compound; symmetry; case; theory; remark; result
Hf2VRe3 intermetallic; P63/mmc, No. 194; -; DFT (PBE); -; V/N 17.1 Å³ per atom
Nb4N5 (niobium nitride); I4/m, No. 87; -; DFT (PBEsol); -; density of states within about 0.4 eV of the Fermi energy 0.241 states/eV per atom
Ga3 P1 Sb2(010) surface; Imm2, No. 44; film thickness 18.7 Å; DFT (PBEsol); -; calculated smallest valence-to-conduction band gap at the same k-point 0.299 eV
Ge2Y2Te5; P-3m1; neutral Y interstitial, 36-atom cell, from the pure elements; DFT (LDA); doubtful: it includes the strain energy of another functional's geometry; ΔE_f -1.96 eV